Computed values

## NPtTi2 (No. 63), isolated S solute atom
DFT-r2SCAN results
ΔH_sol(S on N site): -0.50 eV
ΔH_sol(S on N site) at saturation: 1.86 eV
change in supercell volume on replacing one nitrogen atom with sulfur: 10.8 Å^3

## BHf2N (No. 63), isolated S solute atom
DFT-r2SCAN results
ΔH_sol(S on N site): -1.27 eV
ΔH_sol(S on N site) at saturation: 2.24 eV
change in supercell volume on replacing one nitrogen atom with sulfur: 11.7 Å^3

## Ti2SiN (P63/mmc), dilute S solute
DFT-r2SCAN results
ΔH_sol(S on N site): 0.23 eV
ΔH_sol(S on N site) at saturation: 2.33 eV
change in supercell volume on replacing one nitrogen atom with sulfur: 11.5 Å^3

## TaN (P-62m), dilute S solute
DFT-r2SCAN results
ΔH_sol(S on N site): 1.71 eV
ΔH_sol(S on N site) at saturation: 3.48 eV
change in supercell volume on replacing one nitrogen atom with sulfur: 10.9 Å^3

## ZrTi7N8 (Fm-3m), dilute S solute
DFT-r2SCAN results
ΔH_sol(S on N site): -0.54 eV
ΔH_sol(S on N site) at saturation: 2.19 eV
change in supercell volume on replacing one nitrogen atom with sulfur: 11.1 Å^3